{"compound": "AsSbSTe2", "space_group": "R3m", "system": "two-dimensional crystal, 1 monolayer", "method": "PBE0@PBE", "calculated direct band gap [eV]": 1.851}
{"compound": "Ti", "space_group": "Fm-3m", "system": "(110) surface, 5.7 Å film", "method": "PBE", "DOS near E_F (about ±0.2 eV) [states/eV per atom]": 1.761}